DFT results

compound	space group	functional	volume [Å³ per atom]
monoclinic FePTe₃	C2/m	vdW-DF-C09	24.3